crystal & system & theory & remark & E_seg at the most favorable segregation site, relative to a substitutional site in bulk Mo (negative if bound) [eV] \\
\hline
Al impurity at the bcc-Mo Σ11(113)[1-10] STGB & one solute atom per 0.99 nm² & PBEsol & the same calculation in r2SCAN missed its lab check & -0.35 \\